Simulation summary

compound	space group	system	functional	remark	result
beta-Si3N4 (0001) (clean surface)	-	surface Si atom (bonded to 3 N, and to F of the adsorbate; 0.2 Å below the adsorbate-free surface's top heavy atom; one of 3 alike) beside reacted WF6 (split into F4W (on N and Si) and 2 × F (on Si)), adsorbed at a surface density of 0.67 × 10¹⁴ per cm²	HSE06 ΔSCF on r2SCAN+rVV10 geometries	its lab check passed, but had no case like this; the surface is metastable, as it has a lower form; other products may be lower	core-level Si 2p3/2 binding energy (from the vacuum level of the adsorbate-free surface, calibrated to one measured line) 107.42 eV; core-level Si 2p3/2 binding-energy shift (relative to the substrate's own line) 0.61 eV
RuSb	Pnma	-	LAK	not checked against measurements	ballistic conductance per area (across the (001) plane) 0.538 ×10¹⁵ S/m²; ballistic conductance per area (across the (100) plane) 0.529 ×10¹⁵ S/m²; ballistic conductance per area (across the (010) plane) 0.679 ×10¹⁵ S/m²; ballistic conductance per area (across the (110) plane) 0.672 ×10¹⁵ S/m²; ballistic conductance per area (across the (101) plane) 0.505 ×10¹⁵ S/m²; ballistic conductance per area (across the (011) plane) 0.688 ×10¹⁵ S/m²
anatase TiO2 with 4 Ti replaced by Hf in a supercell of 8 formula units	-	single quasirandom configuration, fully relaxed at zero pressure	DFT (LDA)	the same calculation in r2SCAN+rVV10 missed its lab check; these methods wrongly put other TiO2 phases below rutile	energy relative to the rutile phase -36.8 meV per formula unit
amorphous SiO2 with 4.1 OH/nm²	-	reaction O-H* + Mo(NMe2)4 → O-Mo(NMe2)3* + HNMe2 (Mo(NMe2)4 = tetrakis(dimethylamido)molybdenum) at a full inhibitor layer of (dimethylamino)trimethylsilane (bound by SiMe3(NMe2) + H* → SiC3H9* + C2H7N; 2.8 per nm²), 1.45 nm² periodic slab, gas held at 10 Pa	transition-state theory on rev-vdW-DF2//r2SCAN+rVV10	not checked against measurements; from a constrained structure, not a true saddle; one patch of a glass that a learned potential made; the slab has a lower form; with estimated vibrations	Arrhenius activation energy of the reaction from the adsorbed state (250 °C) 2.71 eV; log10 of the rate constant of the reaction from the adsorbed state in s⁻¹ (250 °C) -16.3; log10 of the reverse rate constant in s⁻¹ (250 °C) 6.2; log10 of the reaction probability per collision (250 °C) -31.9